First-principles data

compound & symmetry & system & theory & work function φ [eV] \\
\hline
ZrScSi & P4/nmm, no. 129 & (100) surface, thickness t = 8.0 Å & GGA-PBEsol & 3.4 \\